SevenNet-0 (machine-learned potential) gives ScPt2In in Cmcm a formation energy of -0.97 eV/atom.